According to DFT (r2SCAN), Cu5AgO2 [Cm] (remark: doubtful: the cell and its end members may not have kept one structure) has an excess enthalpy over a mechanical mixture of P-31m Ag3O and P-31m Cu3O of 18.40 meV/atom.